Computed values

Q: What does r2SCAN give for PtNiGeSi (Pmm2) (at 5 GPa)?
A: The lattice parameter a is 3.328 Å, the cell parameter along the b axis is 3.354 Å, the c lattice constant is 4.832 Å, the density ρ is 10.92 g/cm³, the avg. NN distance r_NN is 2.336 Å and the shortest center-to-vertex distance in the Pt coordination polyhedron is 2.350 Å.